DFT results

Compound & Space group & System & Theory & Remark & Result & experiment \\
\hline
GaS & C2/m, no. 12 & - & MACE-MPA-0+D3(BJ) (machine-learned potential) & - & bulk modulus B 37 GPa & GaS (P63/mmc): bulk modulus = 37 GPa \\
Ba$_{2}$IrNiZn$_{6}$ & R-3m, no. 166 & (11-20) surface plane, 9.9 Å thick film & PBEsol & - & surface energy σ 1.0 J/m^2 & - \\
ZnIn$_{2}$SnSb$_{4}$ & I-42m, no. 121 & (100) surface plane, 9.6 Å thick film & PBEsol & - & surface energy σ 0.7 J/m^2 & - \\
Se$_{2}$O & C2, no. 5 & - & EV93 & - & strong-absorption edge at α = 10 × 10⁴ cm⁻¹ 1.919 eV; R(589 nm) 41.79 %; optical constant k at λ = 589 nm 1.133; index of refraction at 193 nm 1.128; optical constant k at λ = 193 nm 1.336 & - \\
BaSnO3 & Imma & Rb substituting for Ba, 1 in 6 & r2SCAN & - & computed widest band gap in the vicinity of the Fermi level 1.537 eV; computed electronic gap between occupied and empty levels 0.000 eV & undoped BaSnO3 (perovskite, Pm-3m): band gap = 3.1 eV \\
ordered Mg$_{0.5}$Cd$_{0.25}$Zn$_{0.25}$Se & I-42m, no. 121 & (100) surface plane, 11.8 Å thick film & r2SCAN & - & surface energy σ 1.1 J/m^2 & - \\
Rh$_{5}$NiS$_{8}$ & I-4m2, no. 119 & neutral S monovacancy (next to 4 Rh), pure-element reservoirs, 28-atom supercell & r2SCAN & - & formation energy E$_{f}$ 2.7 eV & - \\
V$_{2}$NbTa$_{2}$C$_{5}$ & I4/mmm, no. 139 & (110) surface plane, 8.7 Å thick film & r2SCAN & - & E$_{vac}$ − E$_{F}$ 3.7 eV & - \\
NbPd$_{8}$ & I4/mmm, no. 139 & - & r2SCAN & - & density of states within about 0.4 eV of the Fermi energy 0.773 states/eV per atom & - \\
BaSrSbI & R3m, no. 160 & (11-20) surface plane, 7.3 Å thick film & LDA & - & surface energy σ 0.7 J/m^2 & - \\
In$_{6}$P$_{4}$SbAs & C222, no. 21 & - & SevenNet-0 (machine-learned potential) & - & longitudinal sound velocity v$_{l}$ (polycrystalline) 3.890 km/s; shear sound speed (polycrystalline) 2.016 km/s; Θ$_{D}$ (elastic) 220.0 K & - \\
L12 Fe$_{3}$Pt & Pm-3m, no. 221 & Ag-on-Fe substitution, 1 out of 24 & r2SCAN & doubtful: the cells may differ in a second way, such as a distortion that only some of them made, so their differences needn't come from the stated change & energy of substitution 0.8 eV & - \\